DFT results

Cs2F6HgNa in Fm-3m | DFT (r2SCAN) | m(Hg) 0.29 μ_B | m(F) 0.12 μ_B